Calculated properties

orthorhombic TiIn2 in Cmmm, no. 65, (100) surface plane, 4.2 Å film / HSE06 (remark: doubtful: it includes the strain energy of another functional's geometry) / surface energy 1.12 J/m^2
SrAuGa2Sn in Imm2, (100) surface, 4.4 Å film / r2SCAN / surface energy 0.75 J/m^2